Crystal & Case & Theory & Remark & Atoms-in-molecules (AIM) charge on Zr in the ground state [e] & Final-state Bader charge of Zr, including the core-hole charge [e] & max–min spread in initial-state Zr 3d5/2 chemical shifts among like atoms [eV] \\
\hline
bare monoclinic ZrO2(-111) & surface Zr atom (bonded to 6 O, and to C of the adsorbate; 0.7 Å below the adsorbate-free surface's top heavy atom; one of 2 alike) beside the adsorbed product of the step ZnEt* → Zn* + Et* (earlier: ZnEt2 dissociates at its bond to Et), coverage 0.75 per nm² & r2SCAN on r2SCAN+rVV10 geometries & the product may have lower forms & 2.56 & 2.54 & 0.25 \\